At the r2SCAN+rVV10 level, CaHg3As6O18Br2 [P-1] shows a modulus of elasticity in shear of 31 GPa and a Young's modulus (Y) of 77 GPa.

According to hybrid DFT (HSE06), Cu2FeF6 [P2_1/c] has a calculated minimum direct band gap of 2.01 eV and a density of 4.60 g cm⁻³.

According to r2SCAN+rVV10, Cu3In2Sb4 [I4/mcm] has a calculated Eg of 0.00 eV.

According to r2SCAN+U, Zn7Fe22O40 [P1] has a maximum on-site magnetic moment of 4.01 μB, a magnetization of 1.24 T and an E(lowest non-FM order) − E(FM) of -93.6 meV per magnetic atom.

At the DFT (r2SCAN) level, ScTi3N5 [Cmcm] shows a density of 4.70 g cm⁻³, a cohesive energy of 6.45 eV per atom and a N(EF) of 0.015 per eV per atom.

According to r2SCAN+rVV10, IrI2Br2 [P-1] has a V/N of 32.0 Å³ per atom.

According to HSE06+D3, CoThCl6 [Pnna] has a magnetization M of 0.00 μ_B/atom.

According to DFT (r2SCAN), Nb5N4 [P1] has a V/N of 11.7 Å³ per atom.

According to DFT (r2SCAN), PdHgSn [F-43m] has a density of 10.63 g cm⁻³, an energy above the convex hull of competing phases of 119 meV per atom, a cohesive energy of 2.82 eV per atom and a N(EF) of 0.44 per eV per atom.

According to r2SCAN+U, CuFeO2 [Amm2] has a magnetization allowing for noncollinear spins of 0.00 T and a net moment per magnetic atom from an unconstrained noncollinear calculation of 0.00 μB.

At the r2SCAN+rVV10 level, Si3S7 [P1] shows a density of 2.03 g cm⁻³, an energy above the convex hull of competing phases of 15 meV per atom and a cohesive energy of 4.26 eV per atom.

According to DFT (r2SCAN), BaCr2Te4 [P-1] (remark: the magnetic order is undecided) has a maximum on-site magnetic moment of 3.21 μB, a magnetization of 0.30 T and an E(lowest non-FM order) − E(FM) of 0.0 meV per magnetic atom.

According to DFT (r2SCAN), MnMo2O7 [C2/c] has a magnetization M of 0.00 μ_B/atom.

At the DFT (r2SCAN) level, the Ta3Te(001) surface [P2_1/m] shows a work function φ of 4.52 eV.

At the r2SCAN+U+rVV10 level, Co2HfSnO6 [Pba2] shows a density of 7.31 g cm⁻³ and an energy above the convex hull of competing phases of 41 meV per atom.

At the DFT (r2SCAN) level, AlBO3 [C2/m] shows a formation energy from the elements of -2.82 eV per atom.

According to DFT (r2SCAN), Sc2AsP [R-3m] has a formation energy from the elements of -1.64 eV per atom.

At the r2SCAN+rVV10 level, InSbO3 [P21] shows a magnetization M of 0.00 μ_B/atom.

At the r2SCAN+rVV10 level, ScC3Bi4 [P3] shows a formation energy from the elements of -0.18 eV per atom.

At the BEEF-vdW level, AlB3C3 [Pnma] (compare: mixture) shows an E_f (BEEF-vdW) of -0.015 eV per atom, a BEEF-vdW ensemble standard deviation of the formation energy of 0.150 eV per atom, an ensemble uncertainty of the reaction energy for formation from the competing phases of 57 meV per atom and a fraction of the ensemble in which it is lower in energy than the mixture of competing phases of 8 %.

According to DFT (r2SCAN), Hf25Zr6FeC32 [Pm-3m] has a V/N of 12.5 Å³ per atom.

According to DFT (r2SCAN), Nb2VMn3 [R-3m] has a bulk modulus B of 147 GPa.

At the r2SCAN+rVV10 level, Y2PtP2S [Pm] shows a magnetization M of 0.00 μ_B/atom.

According to r2SCAN+rVV10, Sr12Pb4Po3Te13 [R-3m] has a magnetization M of 0.00 μ_B/atom.

According to DFT (r2SCAN), the Be2Sc3O2N3(310) surface [Cmc2_1] has a γ_surf of 1.39 J m-2.

According to HSEsol, Ba4Mg5In2P8 [Fddd] has a magnetization M of 0.00 μ_B/atom.

According to DFT (r2SCAN), V3MoC4 [P6_3/mmc] has a V/N of 9.4 Å³ per atom.

According to r2SCAN+rVV10, AlSnO2 [I4/mmm] has a formation energy from the elements of -2.12 eV per atom.

According to DFT (r2SCAN), VMnH4 [I41/amd] has a magnetization M of 0.00 μ_B/atom.

According to DFT (r2SCAN), AlPO4 [I-4] has a calculated Eg of 4.91 eV. When AlPO4 (phase not stated) is measured, the optical gap is 8.1 eV.

According to DFT (r2SCAN), ScMoN3 [C2/m] has a magnetization M of 0.00 μ_B/atom.

According to r2SCAN+U, CrV2O3F3 [Pmn2_1] has a magnetization M of 0.78 μ_B/atom.